First-principles data

According to rev-vdW-DF2, the band of the C-C stretch of CH3 bonded to C (mixed with the C-C stretch of CH2 bonded to C and Si; one mode per cell) at the reacting site after the step O-H* + Si(nPr)Cl3 → O-Si(nPr)Cl2* + HCl on amorphous SiO2 with 4.1 OH per nm² (1.5 nm² cell) (remark: one small patch, and a learned potential made the glass; the product may have lower forms) has a mean length of the stretching bonds of 1.528 Å.